Crystal, Symmetry, Case, Functional, Remark, Result
F8 Mg1 Zn3, Cm, "(010) surface, F8 Mg1 Zn3 termination above F8 Mg1 Zn3, from the bulk band edges", r2SCAN, -, VBM depth below vacuum 8.0 eV
rock-salt SrSe, -, La_{Sr} center, HSE06, further charges may be stable, donor level (+/0) above Ev 3.02 eV; donor ionization energy (+/0) 0.05 eV
Ge1 Ti3, I-4, dilute B_{Ge} center, r2SCAN, -, enthalpy of solution at saturation 1.00 eV; ΔV -10.3 Å³ per solute atom
Cu2 S4 Sn1 Zn1, I-4, Zn_{Sn} center, r2SCAN with HSE06 band edges, -, acceptor ionization energy (0/-) 0.06 eV; acceptor level (0/-) below Ec 1.25 eV; double acceptor level (-/2-) above Ev 0.43 eV; double acceptor level (-/2-) below Ec 0.88 eV